Calculated properties

When KLi2NbO4 [P3121] is calculated with r2SCANh, the computed direct band gap is 6.08 eV, the volumetric mass density is 3.23 g/cm^3 and the signed distance to the hull of all other phases (positive above) is 30 meV atom⁻¹.